DFT results

[HSE06] Tb7RhBr12 (space group #148) (remark: 4f levels left out): calculated Eg (direct) = 0.48 eV